{"formula": "3R-molybdenum(IV) sulfide", "case": "Pb_Mo center", "xc": "r2SCAN+rVV10", "remark": "this charge state isn't settled", "shortest Pb–S bond length, q = 0 [angstrom]": 2.60, "Pb displacement from the ideal lattice site, charge state 0 [angstrom]": 0.06}